DFT results

According to PET-OMAD-S (machine-learned potential), MoSeTe [P-3m1, trigonal] (remark: doubtful: it includes the strain energy of another functional's geometry) has a formation energy of -0.45 eV/atom.
At the r2SCAN level, In2Al4Ga2As5N3 [Pm, monoclinic] shows a formation energy of -0.42 eV/atom.
According to r2SCAN, AuInSn [C2/m, monoclinic] has a density of states within about 0.2 eV of the Fermi level of 0.376 states/eV per atom.
According to PBEsol, the (010) face of TiCoNi2Al2 [Amm2, orthorhombic] (6.1 Å film) (remark: doubtful: the cell's symmetry or starting geometry may have kept it from a lower structure) has a work function of 4.55 eV.
According to PBEsol, the (010) face of baddeleyite-type NbNO (5.0 Å film) has an ionization energy of 3.23 eV.
According to PBE, B_Si in titanium orthosilicate [Cmmm, orthorhombic] (1 in 4) (remark: doubtful: it includes the strain energy of another functional's geometry) has a substitution energy of 3.66 eV.
At the LDA level, the (0001) face of phenacite-type trigermanium tetranitride (4.6 Å film) shows a surface energy of 2.47 J/m2.
According to PBE, Ga3AlAs4 [P1] has a lattice constant a of 4.075 Å, a lattice constant b of 7.052 Å and a lattice constant c of 7.054 Å.
According to LDA, the (11-20) face of MoSiC2 [P63mc, hexagonal] (4.7 Å film) has a work function of 4.98 eV.
According to MACE-MPA-0 (machine-learned potential), LaYTaNbO8 [C2, monoclinic] has a shear modulus (Hill average) of 55.10 GPa, a Young's modulus (Hill average) of 144.6 GPa, a highest zone-centre vibration of the computed cell of 768.3 cm⁻¹ and an energy of mixing from LaYNb2O8 and LaYTa2O8 in the C2 structure of 0.322 meV/atom.
According to LDA, Sn2GeSi [R3m, rhombohedral] has a density of states within about 0.4 eV of the Fermi level of 0.208 states/eV per atom.
According to PET-OMat-S (machine-learned potential), neutral H_i in WMo2ReS8 [Pmm2, orthorhombic] (24-atom cell, from the pure elements) (remark: doubtful: it includes the strain energy of another functional's geometry) has a formation energy of 1.07 eV.